Crystal & Space group & System & Functional & Remark & Result \\
\hline
Sc2ZrZn & P4/mmm & - & r2SCAN & - & enthalpy of formation -0.21 eV per atom \\
LaHf$_{2}$Ir$_{2}$(100) surface & I4/mmm & slab thickness = 8.9 Å & vdW-DF & - & calculated band gap E$_{g}$ 0.00 eV \\
FrRb$_{2}$TaTe$_{4}$ & I-42m & neutral rubidium vacancy (VRb), vs. pure elements, 32 atoms/cell & PET-MAD-S 1.6 (machine-learned potential) & - & E$_{form}$ 2.32 eV \\
Rh$_{5}$Ge$_{2}$Si(100) surface & Pbam & slab thickness = 10.7 Å & HISS & doubtful: it includes the strain energy of another functional's geometry & E$_{surf}$ 1.91 J m⁻² \\
LaFe4Cu3O12 & Im-3 & neutral O vacancy, 40-atom cell & r2SCAN & doubtful & mean density of states in a window of roughly ±0.4 eV centred on E$_{F}$ 0.205 states/eV per atom; spin polarisation near the Fermi level 13.71 %; net magnetic moment of the simulation cell (spin only) 29.94 μ_B; maximum local spin moment 3.695 μ_B \\
In$_{2}$Ga$_{3}$P$_{5}$ & I-4m2 & neutral phosphorus vacancy (VP) (next to 4 Ga), vs. pure elements, 30 atoms/cell & HSE06 & doubtful: it includes the strain energy of another functional's geometry & E$_{form}$ 4.11 eV \\
lithium niobite (LiNbO$_{2}$) & R3m & (11-20)-oriented surface, slab thickness = 7.2 Å & HSE06 & - & electron affinity χ 2.42 eV \\
SrLaAgS$_{2}$Te & Cmcm & neutral tellurium-on-sulfur antisite defect (TeS), 36-atom supercell & HSE06 & - & maximum host-atom displacement 0.227 Å \\